Computed values

We ran DFT (PBE) on the (11-20) surface of InBAs2 (space group P3m1) (3.8 Å film) and found that its calculated electronic band gap is 0.92 eV.
When a neutral interstitial O atom in Ge1 Si2 Sn3 (space group P3m1) (supercell of 24 atoms) is calculated with DFT (PBEsol), the calculated HOMO-LUMO energy gap ΔE_HL is 0.091 eV.
We ran AM05 on Ni1 Ru1 (101) (space group P4/mmm) (film thickness 4.2 Å) and found that its work function is 5.02 eV.
We ran DFT (r2SCAN) on Pt1 Se4 Sn1 (110) (space group Imma) (film thickness 5.4 Å) and found that its E_vac − E_CBM is 5.27 eV.
When a neutral S vacancy (next to 2 Sn) in S3 Sn1 Sr1 (space group Pnma) (40-atom simulation cell, with respect to the elemental phases) is calculated with PET-OMAD-S+D3(BJ) (machine-learned potential), the formation energy is 2.08 eV.
When substitutional C on the N site (site 1 of 4) in α-Si3N4 (space group P31c) (1/16 substitution) is calculated with MACE-MPA-0 (machine-learned potential), the substitutional energy is 2.76 eV.
We ran DFT (r2SCAN) on S2 V1 (space group P-3m1) and found that its electronic DOS in a window of about ±0.2 eV centered on the Fermi energy is 0.677 states/eV per atom and its average v_F is 3.412 10⁵ m/s.
We ran DFT (PBEsol) on delafossite PdCoO2 (remark: doubtful) and found that its electronic DOS in a window of about ±0.2 eV centered on the Fermi energy is 0.227 states/eV per atom.
We ran HSE06@PBE on Au2 O3 (010) (space group Fdd2) (film thickness 6.4 Å) and found that its calculated electronic band gap is 1.03 eV.
When Pd1 Pt1 S2 Se2 (001) (space group P2_1/c) (film thickness 11.2 Å) is calculated with DFT (PBEsol), the ionisation energy is 5.11 eV.
We ran hybrid DFT (HSE06) on a 2D slab of Cl1 I2 Y3 and found that its work function is 4.37 eV.
When Ga2AsN (space group P-4m2) is calculated with rSCAN (remark: doubtful: it includes the strain energy of another functional's geometry), the mixing energy relative to GaN and GaAs in the F-43m structure is 347.4 meV atom⁻¹.
Experiment gives S1 Sn1 (Pnma) a formation enthalpy of -100 kJ/mol (298 K). We ran SCAN on S1 Sn1 (space group Pnma) (remark: doubtful: it relaxed to a cell whose proportions differ from the given one's by over 8%) and found that its heat of formation is -0.48 eV per atom.
When Cd substituting for Ga in InGaZnO4 (space group R3m) (1 in 4) is calculated with DFT (r2SCAN) (remark: doubtful: it includes the strain energy of another functional's geometry), the substitutional energy is 4.13 eV.
We ran DFT (LDA) on thortveitite-type Sc2Si2O7 (110) (film thickness 5.1 Å) and found that its calculated electronic band gap is 3.48 eV.
When ordered Sn0.5Ge0.5InO3 (space group R3) is calculated with DFT (PBEsol), the heat of formation is -1.53 eV per atom.
As measured, MgO (Fm-3m) has an electron affinity of 0.85 eV. When rock-salt MgO (001) (film thickness 12.6 Å) is calculated with HSEsol, the E_vac − E_CBM is 1.13 eV.
When Co1 Fe1 Si4 (space group R-3m) is calculated with SevenNet-l3i5 (machine-learned potential), the wavenumber of the lowest-lying optical phonon at the Brillouin zone centre (negative if imaginary) is 88.30 1/cm.
When N2 Si1 Zn1 (11-20) (space group R3m) (film thickness 9.2 Å) is calculated with HSE06@PBE, the ionisation energy is 6.38 eV.
When Ag1 K1 O2 (010) (space group P2_1/c) (film thickness 7.4 Å) is calculated with DFT (PBEsol), the mean nearest-neighbour distance is 2.116 Å, the slab thickness between the outermost nuclei is 6.631 Å and the shortest nearest-neighbor distance is 1.909 Å.
We ran rev-vdW-DF2 on Al1 B1 N2 (space group Amm2) (remark: doubtful: the cell and its end members may not have kept one structure) and found that its mixing energy relative to BN and AlN in the P-6m2 structure is 208.1 meV atom⁻¹.
When a neutral Mg vacancy in Ge1 Mg1 O4 Zn1 (space group I2_12_12_1) (supercell of 28 atoms) is calculated with DFT (PBE), the calculated maximum bandgap in the neighbourhood of the Fermi energy is 2.444 eV and the calculated HOMO-LUMO energy gap ΔE_HL is 0.000 eV.
We ran DFT (PBE) on the (0001) surface of TaMo4 (space group R-3m) (18.2 Å film) and found that its work function is 3.95 eV.
When a 2D slab of ordered Ge0.5Si0.5CrTe3 (space group R3) (4L) is calculated with r2SCAN+rVV10, the largest local magnetic moment (spin contribution) is 3.138 Bohr magnetons.
We ran PW91 on Si1 Ta2 (101) (space group I4/mcm) (film thickness 9.7 Å) and found that its electronic DOS in a window of about ±0.2 eV centered on the Fermi energy is 0.825 states/eV per atom.
We ran RPBE on hexagonal MoP (11-20) (film thickness 9.6 Å) and found that its work function is 4.43 eV.
We ran PBE+D3(BJ) on a sheet of Sb2S3 (space group R-3m) (2 layers) and found that its cleavage energy is 0.35 J m-2.
We ran DFT (PBE) on Au4Cu (space group R-3m) and found that its lattice parameter a is 2.917 Å, its c is 34.49 Å, its density ρ is 16.69 g/cc, its mean nearest-neighbour distance is 2.776 Å and its shortest nearest-neighbor distance is 2.682 Å.
We ran TPSS on a neutral Sc-on-Ga antisite (site 3 of 3) in ScGa3O6 (space group R3) (40-atom cell) and found that its calculated maximum bandgap in the neighbourhood of the Fermi energy is 3.325 eV and its calculated HOMO-LUMO energy gap ΔE_HL is 3.325 eV.
When Si2 Sn1 (space group Cm) is calculated with DFT (r2SCAN) (remark: doubtful: it includes the strain energy of another functional's geometry), the heat of formation is 0.14 eV per atom.
When Ga1 Mn1 Ni2 (100) (space group I4/mmm) (film thickness 7.5 Å) is calculated with DFT (PBEsol), the magnetic moment is 1.06 Bohr magnetons per atom.
We ran DFT (PBE) on ordered Sn0.5Si0.25Ge0.25O2 (space group Immm) and found that its volume per atom is 10.7 Å³ per atom.